Calculated properties

We ran r2SCAN meta-GGA on BaLaBS4 in P2_1/m, no. 11 (at 300 K) and found that its ω at 50% κph accumulation is 35 1/cm and its ω at 90% κph accumulation is 177 1/cm.

When AlCr3VS8 (aluminum chromium vanadium sulfide) in R3m, no. 160 (at 300 K) is calculated with r2SCAN meta-GGA, the ω at 50% κph accumulation is 55 1/cm and the ω at 90% κph accumulation is 108 1/cm.

When CdIn4P4S in R3m, no. 160 (at 300 K) is calculated with r2SCAN+rVV10, the ω at 50% κph accumulation is 48 1/cm and the ω at 90% κph accumulation is 90 1/cm.

When Ba2YSe3 (barium yttrium selenide) in C2/m, no. 12 (at 600 K) is calculated with r2SCAN+rVV10, the ω at 50% κph accumulation is 46 1/cm and the ω at 90% κph accumulation is 88 1/cm.

When BiAlO3 (bismuth aluminum oxide) in Pmc2_1, no. 26 (at 300 K) is calculated with r2SCAN meta-GGA, the ω at 50% κph accumulation is 54 1/cm and the ω at 90% κph accumulation is 323 1/cm.

When Cu2HgSnTeSe3 in Cm, no. 8 (at 300 K) is calculated with r2SCAN+rVV10, the ω at 50% κph accumulation is 21 1/cm and the ω at 90% κph accumulation is 82 1/cm.

When La2ScGaO6 (lanthanum scandium gallium oxide) in P2_1/c, no. 14 (at 600 K) is calculated with r2SCAN meta-GGA, the ω at 50% κph accumulation is 54 1/cm and the ω at 90% κph accumulation is 213 1/cm.

When beta-TeI in C2/m, no. 12 (at 300 K) is calculated with r2SCAN+rVV10, the ω at 50% κph accumulation is 34 1/cm and the ω at 90% κph accumulation is 127 1/cm.

When La4N2Te2S in C2/m (at 300 K) is calculated with r2SCAN+rVV10, the ω at 50% κph accumulation is 55 1/cm and the ω at 90% κph accumulation is 142 1/cm.

We ran r2SCAN+U on Ag2Ni3F8 (silver nickel fluoride) in C2/m, no. 12 (at 300 K) and found that its ω at 50% κph accumulation is 40 1/cm and its ω at 90% κph accumulation is 166 1/cm.

When FeOF in P42/m (at 600 K) is calculated with r2SCAN+U, the ω at 50% κph accumulation is 103 1/cm and the ω at 90% κph accumulation is 253 1/cm.

We ran r2SCAN meta-GGA on Ca2AlSbO6 in P2_1/c, no. 14 (at 600 K) and found that its ω at 50% κph accumulation is 89 1/cm and its ω at 90% κph accumulation is 379 1/cm.

We ran r2SCAN meta-GGA on Ca3Hf2ZrN6 in C2/m (at 300 K) and found that its ω at 50% κph accumulation is 80 1/cm and its ω at 90% κph accumulation is 292 1/cm.

We ran r2SCAN meta-GGA on BaMg3TiN4 in Cm (at 600 K) and found that its ω at 50% κph accumulation is 77 1/cm and its ω at 90% κph accumulation is 335 1/cm.

We ran r2SCAN meta-GGA on YZnPO in R-3m, no. 166 (at 300 K) and found that its ω at 50% κph accumulation is 59 1/cm and its ω at 90% κph accumulation is 132 1/cm.

We ran r2SCAN meta-GGA on half-Heusler ZrCoBi (at 600 K) and found that its ω at 50% κph accumulation is 71 1/cm and its ω at 90% κph accumulation is 164 1/cm.